Crystal & Case & Method & Remark & Isotropic ⁷³Ge hyperfine constant [MHz] & b(⁷³Ge) (hyperfine tensor with A∥ = a + 2b) [MHz] \\
\hline
germanium (Ge) & substitutional Au dopant, at the measured lattice, charge 0, spin 1/2, about Cs symmetry, nucleus: Ge with 3 Ge at 2.41 to 2.47 Å and 1 Au at 2.48 Å, 3.89 Å from the atom with the most spin & PBEsol on HSE06 geometries & sensitive to the k-mesh; rough, as it's sensitive to the k-mesh; the isotropic part lacks core polarization & 1.39 & 0.13 \\